Computed values

PBE+D3(BJ) gives TaWS2Se2 (space group P3m1) (+1.5% biaxial strain in the (0001) plane, other dimensions held) a mean nearest-neighbor separation of 2.502 Å, a d_min(S–first shell) of 2.438 Å and a longest S–neighbour distance in the first coordination sphere of 2.459 Å.
GGA-PBE predicts that Sn3GeO8 (space group Immm) (+1.5% uniaxial strain along [010], other dimensions held) has a mean nearest-neighbor separation of 2.005 Å, a d_min(Sn–first shell) of 2.064 Å and a longest Sn–neighbour distance in the first coordination sphere of 2.113 Å.
DFT-LDA predicts that zinc-blende CdTe (space group F4̄3m) (on the lattice of HgTe) has a mean nearest-neighbor separation of 2.787 Å and an average Cd-site bond length (4 nearest neighbors) of 2.787 Å.
GGA-PBEsol gives TiAlCu2 (space group P4mm) (on the lattice of TiCoCu2) a mean nearest-neighbor separation of 2.461 Å and an average Al-site bond length (10 nearest neighbors) of 2.562 Å.
PBE+D3(BJ) gives TaW₃S₆Te₂ (space group P6̄m2) (+3% biaxial strain in the (0001) plane, other dimensions held) a mean nearest-neighbor separation of 2.526 Å, a d_min(S–first shell) of 2.457 Å and a longest S–neighbour distance in the first coordination sphere of 2.483 Å.
GGA-PBEsol gives Si₄GeSn₃ (space group R3m) (+1.6% biaxial strain in the (0001) plane, other dimensions held) a mean nearest-neighbor separation of 2.511 Å, a d_min(Si–first shell) of 2.362 Å and a longest Si–neighbour distance in the first coordination sphere of 2.601 Å.
PBE+D3(BJ) gives Se (space group P3₁21) (+2% biaxial strain in the (0001) plane, other dimensions held) a mean nearest-neighbor separation of 2.438 Å, a d_min(Se–first shell) of 2.438 Å and a longest Se–neighbour distance in the first coordination sphere of 2.438 Å.
GGA-PBEsol predicts that Ga₂S₃ (space group R3̄c) (remark: doubtful) has a mean nearest-neighbor separation of 2.382 Å.
rVV10 gives TaNbS₄ (space group P6̄m2) (+2.4% biaxial strain in the (0001) plane, other dimensions held) a mean nearest-neighbor separation of 2.524 Å, a d_min(Ta–first shell) of 2.524 Å and a longest Ta–neighbour distance in the first coordination sphere of 2.524 Å.
GGA-PBEsol predicts that Li3N-type Na₃N (+1.12% shear strain between [0001] and [1-100]) has a mean nearest-neighbor separation of 2.458 Å, a d_min(N–first shell) of 2.359 Å and a longest N–neighbour distance in the first coordination sphere of 2.557 Å.
GGA-PBE gives In₂Ga₂SeTe₃ (space group Fmm2) (+2.4% biaxial strain in the (001) plane, other dimensions held) a mean nearest-neighbor separation of 2.798 Å, a d_min(Ga–first shell) of 2.473 Å and a longest Ga–neighbour distance in the first coordination sphere of 2.699 Å.
GGA-PBE gives KYHf₂O₆ (space group Fm3̄m) (on the lattice of KLaHf2O6) a mean nearest-neighbor separation of 2.242 Å and an average Y-site bond length (12 nearest neighbors) of 2.928 Å.
GGA-PBE predicts that a sheet of MnBiSbTe4 has a mean nearest-neighbor separation of 2.973 Å, a distance between the outermost atomic planes of 10.77 Å, a lattice parameter a of 4.296 Å and an average Mn-site bond length (6 nearest neighbors) of 2.915 Å.
GGA-PBE predicts that AuCuSnBi (space group P3m1) (+2% biaxial strain in the (11-20) plane, other dimensions held) has a mean nearest-neighbor separation of 2.775 Å, a d_min(Cu–first shell) of 2.671 Å and a longest Cu–neighbour distance in the first coordination sphere of 2.893 Å.
GGA-PBEsol gives Cd₄SSeTe₂ (space group Pm) (+2.4% biaxial strain in the (001) plane, other dimensions held) a mean nearest-neighbor separation of 2.667 Å, a d_min(Cd–first shell) of 2.565 Å and a longest Cd–neighbour distance in the first coordination sphere of 2.875 Å.
GGA-PBE gives In₂O (space group Pn3̄m) a mean nearest-neighbor separation of 2.217 Å, a lattice parameter a of 5.120 Å and an average In-site bond length (2 nearest neighbors) of 2.217 Å.
GGA-PBEsol gives SnGe₄Si (space group Imm2) (+2% biaxial strain in the (001) plane, other dimensions held) a mean nearest-neighbor separation of 2.515 Å, a d_min(Si–first shell) of 2.478 Å and a longest Si–neighbour distance in the first coordination sphere of 2.596 Å.
r²SCAN predicts that LaIr₃ (space group R3̄m) (+1% uniaxial strain along [1-100]) (remark: doubtful: the cells may differ in a second way, such as a distortion that only some of them made, so their differences needn't come from the stated change) has a mean nearest-neighbor separation of 2.742 Å, a d_min(Ir–first shell) of 2.610 Å, a longest Ir–neighbour distance in the first coordination sphere of 2.794 Å and an avg. transverse strain εT of -0.426 %.
GGA-PBE predicts that a sheet of In3GaTe4 (+1.5% biaxial strain in its plane) has a mean nearest-neighbor separation of 2.771 Å, a distance between the outermost atomic planes of 5.494 Å, a d_min(In–first shell) of 2.664 Å and a longest In–neighbour distance in the first coordination sphere of 2.914 Å.
GGA-PBE gives WP₂ (space group Cmc2₁) (+2% uniaxial strain along [010], other dimensions held) a mean nearest-neighbor separation of 2.294 Å, a d_min(P–first shell) of 2.184 Å and a longest P–neighbour distance in the first coordination sphere of 2.184 Å.
r²SCAN+D3(BJ) predicts that 2H-NbSe2 (space group P63/mmc) (+1% biaxial strain in the (0001) plane, other dimensions held) has a mean nearest-neighbor separation of 2.605 Å, a d_min(Se–first shell) of 2.605 Å and a longest Se–neighbour distance in the first coordination sphere of 2.605 Å.
GGA-PBEsol predicts that a two-dimensional structure of HfSe₂ has a mean nearest-neighbor separation of 2.654 Å, a distance between the outermost atomic planes of 3.140 Å, a lattice parameter a of 3.707 Å and an average Hf-site bond length (6 nearest neighbors) of 2.654 Å.
GGA-PBEsol predicts that Ba₂PbSnO₆ (space group P4/mmm) (+1.5% uniaxial strain along [100], other dimensions held) has a mean nearest-neighbor separation of 2.262 Å, a d_min(O–first shell) of 2.069 Å and a longest O–neighbour distance in the first coordination sphere of 2.176 Å.
GGA-PBEsol predicts that Ti₂SiGe (space group Pmmm) (+1.6% uniaxial strain along [100], other dimensions held) has a mean nearest-neighbor separation of 2.636 Å, a d_min(Ti–first shell) of 2.636 Å and a longest Ti–neighbour distance in the first coordination sphere of 2.877 Å.